Task: estimate the r2SCAN meta-GGA result for the terbium iron carbide Tb₂Fe₁₇C₃ in R3̄m, No. 166.
Answer: n(Tb 5d) per atom summed over filled states 2.4, band center ε_5d − EF of occupied Tb states -2.81 eV, n(Fe 3d) per atom summed over filled states 6.7, band center ε_3d − EF of occupied Fe states -2.63 eV, n(C 2p) per atom summed over filled states 3.4 and band center ε_2p − EF of occupied C states -4.50 eV